Calculated properties

crystal; symmetry; system; functional; remark; result
Al; Fm-3m; randomly placed Ar atoms on Al sites, 5.8 per 100 lattice sites; GGA-PBEsol; "the lattice partly rebuilt itself on relaxing; a cell changed shape, which a film might not allow"; "ρ 2.49 g/cm3; volumetric strain with respect to the ideal crystal with an equal number of sites (error bar of at least 0.5 percentage points) 14.1 %"
Ge_3≡Ge• + NH₂ near the GeO₂/Ge(001) interface; -; 1.4 Å into the Ge from interface 2; HSE; "one site in one model; shallow levels aren't counted; a lower structure may be missing; the passivant also bonds to other atoms; its depth differs with its charge"; equilibrium charge state for any Fermi level position in the Ge gap 0.00 e
the aqueous cleavage of the Si-N bond of SiF3-N(SiH3)2 (a cluster model of silicon nitride) by HF; -; 2 further explicit waters, etchant at 1 mol/L, associative path; DLPNO-CCSD(T)/CBS//B3LYP-D4 plus ωB97M-V/SMD solvation; "this method missed its lab check; no saddle was found, so a constrained structure stands in for it"; fourth transition-state free energy with respect to infinitely separated reactants (silicon–nitrogen bond cleavage, 25 °C) 1.4 kJ/mol
reaction Hf(CH3O)(MeCp)2(CH3)(NH2)* → Hf(CH3O)(MeCp)2(CH3)* + NH2* on Hf/N-terminated HfN(100); -; -; harmonic transition-state theory on rev-vdW-DF2; this method missed its lab check on barriers; "log10(k_f/s⁻¹) at 200 °C 0.6; log10(k_f/s⁻¹) at 300 °C 2.7; log10(k_f/s⁻¹) at 400 °C 4.1; log10 of the reverse rate coefficient in s⁻¹ per surface site at 300 °C, for unit coverages of the reacting species -1.2"